DFT-r2SCAN gives AlLaPd2Sn (P4/nmm) an occupation n_3p per Al atom of 2.1, a mean energy of the filled aluminum 3p states measured from the Fermi level of -2.63 eV, an occupation n_5s per Sn atom of 1.4, a mean energy of the filled tin 5s states measured from the Fermi level of -7.61 eV, an occupation n_5p per Sn atom of 2.6 and a mean energy of the filled tin 5p states measured from the Fermi level of -3.12 eV.
DFT-r2SCAN gives Cu2Se7U3 (P63) an occupation n_3d per Cu atom of 9.7, an occupied Cu 3d band centre relative to the VBM of -2.50 eV, an occupation n_6d per U atom of 2.3, an occupation n_5f per U atom of 2.9, an occupied U 5f band centre relative to the VBM of -0.85 eV and an occupation n_4p per Se atom of 4.4.
DFT-r2SCAN predicts that MoFe2Pt (I-4m2) has an occupation n_4d per Mo atom of 5.3, a mean energy of the filled molybdenum 4d states measured from the Fermi level of -3.12 eV, an occupation n_3d per Fe atom of 6.7, a mean energy of the filled iron 3d states measured from the Fermi level of -2.79 eV, an occupation n_5d per Pt atom of 8.9 and a mean energy of the filled platinum 5d states measured from the Fermi level of -4.53 eV.
DFT-r2SCAN gives AlC2Mn4Zn (P-6m2) an occupation n_2p per C atom of 3.4 and a mean energy of the filled carbon 2p states measured from the Fermi level of -5.30 eV.
DFT-r2SCAN gives In5Sc6Sn (Immm) an occupation n_5s per Sn atom of 1.4, a mean energy of the filled tin 5s states measured from the Fermi level of -7.89 eV, an occupation n_5p per Sn atom of 3.0 and a mean energy of the filled tin 5p states measured from the Fermi level of -2.94 eV.
r2SCAN+rVV10 gives tetragonal F4PbSn an occupation n_5p per Sn atom of 1.0, an occupied Sn 5p band centre relative to the VBM of -3.31 eV, an occupation n_2p per F atom of 5.6 and an occupied F 2p band centre relative to the VBM of -4.01 eV.
DFT-r2SCAN gives TiMo5Ga2 (P-4m2) an occupation n_4p per Ga atom of 2.4 and a mean energy of the filled gallium 4p states measured from the Fermi level of -3.01 eV.
DFT-r2SCAN predicts that KTeO2Br (P21/m) has an occupation n_4p per Br atom of 5.7, an occupied Br 4p band centre relative to the VBM of -0.65 eV, an occupation n_2p per O atom of 5.0 and an occupied O 2p band centre relative to the VBM of -3.01 eV.
DFT-r2SCAN gives YMg2As2 (P-3m1) an occupation n_4d per Y atom of 2.2, an occupation n_4s per As atom of 1.7, a mean energy of the filled arsenic 4s states measured from the Fermi level of -12.23 eV, an occupation n_4p per As atom of 4.6 and a mean energy of the filled arsenic 4p states measured from the Fermi level of -4.13 eV.
r2SCAN+U predicts that Eu3Mn2CmO8 (Amm2) has an occupation n_5d per Eu atom of 1.0, a mean energy of the filled europium 5d states measured from the Fermi level of -4.25 eV, an occupation n_4f per Eu atom of 6.6, a mean energy of the filled europium 4f states measured from the Fermi level of -0.41 eV, an occupation n_3d per Mn atom of 5.0 and a mean energy of the filled manganese 3d states measured from the Fermi level of -4.46 eV.
DFT-r2SCAN predicts that AuMg3Pt2Sc3 (P-62m) has an occupation n_3d per Sc atom of 1.9, a mean energy of the filled scandium 3d states measured from the Fermi level of -2.06 eV, an occupation n_5d per Pt atom of 9.2, a mean energy of the filled platinum 5d states measured from the Fermi level of -3.64 eV, an occupation n_5d per Au atom of 9.7 and a mean energy of the filled gold 5d states measured from the Fermi level of -5.60 eV.
DFT-r2SCAN predicts that PbTh7 (Fm-3m) has an occupation n_6d per Th atom of 2.9, a mean energy of the filled thorium 6d states measured from the Fermi level of -1.54 eV, an occupation n_5f per Th atom of 0.5, a mean energy of the filled thorium 5f states measured from the Fermi level of -0.83 eV, an occupation n_6s per Pb atom of 1.4 and a mean energy of the filled lead 6s states measured from the Fermi level of -8.64 eV.